compound; case; functional; share of the mode's kinetic energy (on the defect's B); share of the mode's kinetic energy (on an N 1.61 Å from the defect's B); share of the mode's kinetic energy (on an N 1.60 Å from the defect's B); share of the mode's kinetic energy (on an N 1.65 Å from the defect's B); angle of the motion from the c axis (for the defect's B) [degrees]
wurtzite GaN; B–N defect pair (B_Ga–N_i), charge +1, Cs symmetry, local vibrational mode: the 3rd highest of 8; r2SCAN meta-GGA; 0.52; 0.09; 0.09; 0.07; 90